First-principles data

Pca2₁ ZrO₂ with In on 3.12% and Nb on 3.12% of the cation sites (cell relaxed to zero stress, single Zr₃₀InNbO₆₄ SQS, all units switched together through Pbcm, oxygen penetrating the cation planes) was studied in r2SCAN+rVV10 (remark: this method missed its lab check; real films switch at far lower fields), where its forward intrinsic coercive field (maximum-slope estimate from the switching path) equals 13.6 MV/cm and its E_c,int from the path's maximum slope, backward direction equals 13.6 MV/cm.